Task: estimate the r²SCAN result for Mo on CdS(10-10).
Answer: specific interface energy γ_i 0.858 J m-2

Q: What does r2SCAN+rVV10 with HSE06 band edges give for the monoclinic V2O5(001)/rhombohedral ScCl3(0001) interface?
A: The ΔE_v (V2O5 relative to ScCl3) is -0.876 eV and the ΔE_c (V2O5 relative to ScCl3) is -3.19 eV.

Task: estimate the r2SCAN+rVV10 with HSE06 band edges result for an orthorhombic FeAl3Si2(001)/orthorhombic SrSnO3(101) stack, fit 2 (remark: this method failed a lab check: a barrier's change between two metals on one substrate).
Answer: electron barrier height -0.235 eV and hole barrier height 3.81 eV

Q: What does r2SCAN+rVV10 with HSE06 band edges give for a cubic TiN(100)/rock-salt MgO(100) stack, fit 2 (remark: this method failed a lab check: a barrier's change between two metals on one substrate)?
A: The electron barrier height is 2.85 eV and the hole barrier height is 3.85 eV.

Q: What does r2SCAN+rVV10 give for Pbcn Mo2C(010) on P42/mnm TiO2(101) (remark: this method failed a lab check: work of separation)?
A: The work of separation is 2.80 J m-2.

Q: What does r²SCAN give for Sc3AlO2 (P63/mmc)?
A: The shear modulus μ is 88 GPa and the Young's modulus E is 215 GPa.

Task: estimate the r²SCAN result for hexagonal Nb2CP (P63/mmc).
Answer: shear modulus μ 147 GPa and Young's modulus E 365 GPa

Q: What does r²SCAN give for rhombohedral Ti2SiC (R-3m)?
A: The D_calc is 4.33 g cm⁻³, the ΔE vs. competing phases is 129 meV/atom, the atomization energy per atom is 6.18 eV per atom and the DOS at the Fermi level is 0.44 per eV per atom.

Task: estimate the r2SCAN+rVV10 with HSE06 band edges result for Ni(001) on ZnWO4(010).
Answer: electron barrier height 0.579 eV

Q: What does r2SCAN+rVV10 give for Fm-3m Ir(100) on P63/mmc MnAs(10-10), fit 2?
A: The work of separation is 3.35 J m-2, the shortest nearest-neighbor distance across the interface is 2.30 angstrom and the Φ(Ir) − Φ(MnAs) is 0.828 eV.

Task: estimate the r2SCAN+rVV10 result for a hexagonal Co(0001)/hexagonal AlN(0001)A stack, fit 2.
Answer: shortest nearest-neighbor distance across the interface 2.06 angstrom

Task: estimate the r2SCAN+rVV10 result for a hexagonal ZnO(10-10)/ferroelectric orthorhombic ZrO2(100) stack, fit 2.
Answer: work of separation 1.47 J m-2, shortest nearest-neighbor distance across the interface 1.96 angstrom and interfacial dipole -0.536 eV

Q: What does r2SCAN+rVV10 give for the 2D heterostructure MoTeSe/PtTe2?
A: The interlayer binding energy is 16.2 meV Å⁻², the interfacial distance is 3.59 angstrom and the interfacial dipole is 0.0999 eV.

Task: estimate the a dielectric-dependent hybrid + SOC result for the β-Ga2O3/β-Al0.25In0.25Ga1.5O3 interface on β-Ga2O3(001) (remark: this method failed a lab check: barrier for holes).
Answer: ΔE_v (β-Ga2O3 relative to β-Al0.25In0.25Ga1.5O3) -0.00674 eV

Task: estimate the r2SCAN+rVV10 result for a cubic YZn(100)/cubic SrTiO3(100) stack (remark: this method failed a lab check: work of separation).
Answer: work of separation 2.98 J m-2

Q: What does r2SCAN+rVV10 with HSE06 band edges give for the cubic KCl(100)/tetragonal SrAu2O4(112) interface?
A: The ΔE_v (KCl relative to SrAu2O4) is -0.379 eV and the ΔE_c (KCl relative to SrAu2O4) is 3.09 eV.